A15 Nb3Ir (-1% [111] uniaxial strain) was studied in PBEsol+DMFT, where its largest lasting moment of a d shell in the paramagnet equals 0.022 μB, its largest instantaneous moment of a d shell equals 1.718 μB and its mass enhancement of the quasiparticles equals 1.087.

Within PBEsol+DMFT, Co2NiCu (P21/m) is found to have a largest lasting moment of a d shell in the paramagnet of 0.983 μB, a largest instantaneous moment of a d shell of 1.636 μB and a mass enhancement of the quasiparticles of 2.414.

MoNbSeTe3 (P3m1) (with the lattice vectors of MoVSeTe3) was studied in PBEsol+DMFT, where its largest lasting moment of a d shell in the paramagnet equals 0.314 μB, its largest instantaneous moment of a d shell equals 1.800 μB and its mass enhancement of the quasiparticles equals 1.190.

Within PBEsol+DMFT, TiBiO3 (R-3c) is found to have a largest lasting moment of a d shell in the paramagnet of 0.303 μB, a largest instantaneous moment of a d shell of 1.280 μB and a mass enhancement of the quasiparticles of 1.624.

Within PBEsol+DMFT, Ti2Rh2Co2ZnAl (P-4m2) is found to have a largest lasting moment of a d shell in the paramagnet of 0.287 μB, a largest instantaneous moment of a d shell of 1.577 μB and a mass enhancement of the quasiparticles of 1.385.

Within PBEsol+DMFT, Au2CoSn (Fm-3m) (remark: not the ground state) is found to have a largest lasting moment of a d shell in the paramagnet of 1.653 μB, a largest instantaneous moment of a d shell of 1.850 μB and a mass enhancement of the quasiparticles of 8.251.

Within PBEsol+DMFT, MnPtCu2 (P4/mmm) (under an applied pressure of 5 GPa) is found to have a largest lasting moment of a d shell in the paramagnet of 3.781 μB and a largest instantaneous moment of a d shell of 3.888 μB.

Cu4FeSi2S7 (C2) was studied in PBEsol+DMFT (remark: not the ground state), where its largest lasting moment of a d shell in the paramagnet equals 3.816 μB and its largest instantaneous moment of a d shell equals 3.848 μB.

Within PBEsol+DMFT, TiCo6Al6 (Immm) (-1% biaxial strain in the (001) plane) is found to have a largest lasting moment of a d shell in the paramagnet of 0.403 μB, a largest instantaneous moment of a d shell of 1.680 μB and a mass enhancement of the quasiparticles of 1.542.

Within PBEsol+DMFT, MnNi2 (C2/m) is found to have a largest lasting moment of a d shell in the paramagnet of 3.284 μB and a largest instantaneous moment of a d shell of 3.504 μB.

Within PBEsol+DMFT, NaMoIn2F6 (Fm-3m) is found to have a largest lasting moment of a d shell in the paramagnet of 2.858 μB and a largest instantaneous moment of a d shell of 2.954 μB.

MnFeGe (P63/mmc) (at 9 GPa) was studied in PBEsol+DMFT, where its largest lasting moment of a d shell in the paramagnet equals 2.453 μB and its largest instantaneous moment of a d shell equals 2.877 μB.

NbWMoSe6 (P3m1) was studied in PBEsol+DMFT, where its largest lasting moment of a d shell in the paramagnet equals 0.224 μB, its largest instantaneous moment of a d shell equals 1.763 μB and its mass enhancement of the quasiparticles equals 1.141.

Ti3VO8 (Immm) (+1.5% (100) biaxial strain) was studied in PBEsol+DMFT, where its largest lasting moment of a d shell in the paramagnet equals 0.959 μB and its largest instantaneous moment of a d shell equals 1.538 μB.

Co2Pt (P-3m1) (+2% (0001) biaxial strain) was studied in PBEsol+DMFT, where its largest lasting moment of a d shell in the paramagnet equals 1.087 μB, its largest instantaneous moment of a d shell equals 1.726 μB and its mass enhancement of the quasiparticles equals 2.600.

Fe3Co3Pd2 (P4mm) was studied in PBEsol+DMFT, where its largest lasting moment of a d shell in the paramagnet equals 2.613 μB and its largest instantaneous moment of a d shell equals 2.820 μB.

Within PBEsol+DMFT, ordered Ta0.5Nb0.5W (Pmmm) (+1.5% (001) biaxial strain) is found to have a largest lasting moment of a d shell in the paramagnet of 0.047 μB, a largest instantaneous moment of a d shell of 1.708 μB and a mass enhancement of the quasiparticles of 1.025.

Within PBEsol+DMFT, Ti2SnSe6 (P-31m) (under an applied pressure of 1 GPa) is found to have a largest lasting moment of a d shell in the paramagnet of 0.054 μB, a largest instantaneous moment of a d shell of 1.450 μB and a mass enhancement of the quasiparticles of 1.064.

TiCoCu (I4mm) (+2.4% (001) biaxial strain) was studied in PBEsol+DMFT, where its largest lasting moment of a d shell in the paramagnet equals 0.402 μB, its largest instantaneous moment of a d shell equals 1.620 μB and its mass enhancement of the quasiparticles equals 1.538.

Within PBEsol+DMFT, Fe3CuPtNi7 (Pmmm) is found to have a largest lasting moment of a d shell in the paramagnet of 2.598 μB and a largest instantaneous moment of a d shell of 2.796 μB.

Within PBEsol+DMFT, shandite-type Ni3In2Se2 (-1% (0001) biaxial strain) is found to have a largest lasting moment of a d shell in the paramagnet of 0.071 μB, a largest instantaneous moment of a d shell of 0.979 μB and a mass enhancement of the quasiparticles of 1.300.

Within PBEsol+DMFT, Sc4RuCo (P4/mmm) (+1.5% biaxial strain in the (001) plane, other dimensions held) is found to have a largest lasting moment of a d shell in the paramagnet of 0.465 μB, a largest instantaneous moment of a d shell of 1.462 μB and a mass enhancement of the quasiparticles of 1.380.

MnAl6 (Cmcm) (-0.75% uniaxial strain along [001]) was studied in PBEsol+DMFT, where its largest lasting moment of a d shell in the paramagnet equals 0.232 μB, its largest instantaneous moment of a d shell equals 1.887 μB and its mass enhancement of the quasiparticles equals 1.209.

Ba6Ni5O15 (R32) (under an applied pressure of 3 GPa) was studied in PBEsol+DMFT, where its largest lasting moment of a d shell in the paramagnet equals 1.922 μB and its largest instantaneous moment of a d shell equals 1.949 μB.

BiMoN3 (Ama2) was studied in PBEsol+DMFT, where its largest lasting moment of a d shell in the paramagnet equals 0.046 μB and its largest instantaneous moment of a d shell equals 1.646 μB.

Fe4PtAl5 (P4/mmm) was studied in PBEsol+DMFT, where its largest lasting moment of a d shell in the paramagnet equals 0.663 μB, its largest instantaneous moment of a d shell equals 1.754 μB and its mass enhancement of the quasiparticles equals 1.666.

Within PBEsol+DMFT, RhCo3Ni2Ga6 (I4/mmm) (+1.5% (110) biaxial strain) is found to have a largest lasting moment of a d shell in the paramagnet of 0.373 μB, a largest instantaneous moment of a d shell of 1.418 μB and a mass enhancement of the quasiparticles of 1.517.

Pd6AuPt (P4/mmm) was studied in PBEsol+DMFT, where its largest lasting moment of a d shell in the paramagnet equals 0.102 μB, its largest instantaneous moment of a d shell equals 0.740 μB and its mass enhancement of the quasiparticles equals 1.146.

Within PBEsol+DMFT, Ba2NiAl (R3m) (with the lattice vectors of Ba2PtAl) is found to have a largest lasting moment of a d shell in the paramagnet of 0.070 μB, a largest instantaneous moment of a d shell of 0.930 μB and a mass enhancement of the quasiparticles of 1.087.

Within PBEsol+DMFT, Fe6GaGe (P-6m2) is found to have a largest lasting moment of a d shell in the paramagnet of 1.638 μB, a largest instantaneous moment of a d shell of 2.268 μB and a mass enhancement of the quasiparticles of 4.249.

Co2Fe5Ni5 (C2/m) was studied in PBEsol+DMFT, where its largest lasting moment of a d shell in the paramagnet equals 2.241 μB and its largest instantaneous moment of a d shell equals 2.588 μB.

Fe4MnPd2Ni (P4/mmm) was studied in PBEsol+DMFT, where its largest lasting moment of a d shell in the paramagnet equals 3.475 μB and its largest instantaneous moment of a d shell equals 3.653 μB.